Calculated properties

[HSE06@PBE] CdInGaO₄ (Imma), point defect Va(O)× (next to 1 Cd, 1 Ga and 2 In), 28-atom supercell: calculated widest gap near the Fermi level = 0.974 eV, calculated gap between filled and empty levels = 0.974 eV
[PBE+D3(BJ)] PtS2 (P-3m1), sheet, 2 layers: hole mass (harmonic mean over directions) = 0.485 m_e